Calculated properties

MoP₂ (C2/m); optB86b-vdW (remark: doubtful: it includes the strain energy of another functional's geometry); enthalpy of formation -0.53 eV/atom
FeTi₂Ge₂ (P4/mbm); DFT (LDA) (remark: doubtful: it includes the strain energy of another functional's geometry); enthalpy of formation -0.59 eV/atom
NbAlF₃ (Pm3̄m); RPA@r²SCAN; enthalpy of formation -1.55 eV/atom
MgHg4S5 (P3m1); N12 (remark: doubtful: it includes the strain energy of another functional's geometry); enthalpy of formation -0.31 eV/atom
HT-TiPtGe (Pnma); DFT (LDA) (remark: doubtful: it includes the strain energy of another functional's geometry); enthalpy of formation -0.84 eV/atom
PdTa2Se6 (C2/m); r²SCAN+D3(BJ); enthalpy of formation -0.68 eV/atom
Ti₅Al₆ (Cmmm); MACE-MPA-0 (machine-learned potential); enthalpy of formation -0.35 eV/atom
LiSbSe₂ (R3̄m); PET-OMat-S (machine-learned potential); enthalpy of formation -0.63 eV/atom
Ga2AlAs3 (Cmc21), Cmc21 order with 56% unlike pairs; DFT-PBEsol; enthalpy of formation -0.34 eV/atom
CsRbK4Cl6 (C2/m); PET-OMat-S (machine-learned potential); enthalpy of formation -2.09 eV/atom
ZrAu4 (I4/m); DFT (LDA) (remark: doubtful: it includes the strain energy of another functional's geometry); enthalpy of formation -0.46 eV/atom
BaAgAlGa₂ (Imm2); SevenNet-l3i5 (machine-learned potential); enthalpy of formation -0.38 eV/atom
La₂FePdGe₄ (Amm2), FM state; DFT-PBEsol; enthalpy of formation -0.74 eV/atom
Ca2HfMoO6 (Fm-3m); r²SCAN+rVV10 (remark: doubtful: it includes the strain energy of another functional's geometry); enthalpy of formation -3.06 eV/atom
Al₄B₃P₃As₄ (R3m); DFT-PBEsol; enthalpy of formation -0.06 eV/atom
PdRu5Ge3 (Amm2); DFT (r2SCAN); enthalpy of formation -0.02 eV/atom
NaLaTl₂I₆ (R3); vdW-DF-C09 (remark: doubtful: it relaxed to a cell whose proportions differ from the given one's by over 8%); enthalpy of formation -1.59 eV/atom
Au₇Ni₂ (P3̄1m); DFT-PBEsol; enthalpy of formation 0.08 eV/atom
Y₂ZnSnO₆ (C2/m); DFT-PBEsol; enthalpy of formation -2.59 eV/atom
CaCu₂Si₂ (I4/mmm); RPA@r²SCAN; enthalpy of formation -0.35 eV/atom
CsTlIn₂ICl₃ (Cm); DFT (r2SCAN); enthalpy of formation -1.23 eV/atom
BaAgAlF₆ (P312); TPSS (remark: doubtful: it includes the strain energy of another functional's geometry); enthalpy of formation -3.10 eV/atom
Ru₂NiGa₂ (I4mm); RPA@r²SCAN; enthalpy of formation -0.19 eV/atom
ZrTeHI (R3m); PET-OMat-S+D3(BJ) (machine-learned potential); enthalpy of formation -0.99 eV/atom
Si₂H₂Cl₄ (P2₁/c); hybrid DFT (HSE06) (remark: doubtful: it includes the strain energy of another functional's geometry); enthalpy of formation -0.81 eV/atom
Ge₅Si₈C (R3m); DFT (r2SCAN); enthalpy of formation 0.19 eV/atom
Re2AlGaSi2 (I-4m2); PET-OMAD-S (machine-learned potential); enthalpy of formation -0.44 eV/atom
ordered Rb₀.₅K₀.₅GeH₃ (Pm); PET-OMat-S (machine-learned potential); enthalpy of formation -0.15 eV/atom
NbMn₄Co (F4̄3m); PET-OMat-S (machine-learned potential); enthalpy of formation -0.01 eV/atom
MgCd₆Te₇ (R3m); DFT (r2SCAN); enthalpy of formation -0.63 eV/atom
Pb₂Sc₂S₃Po₂ (P3̄m1); rVV10; enthalpy of formation -0.99 eV/atom
Fe₃Co₄Ga (P4/mmm); PET-OMat-S (machine-learned potential); enthalpy of formation -0.13 eV/atom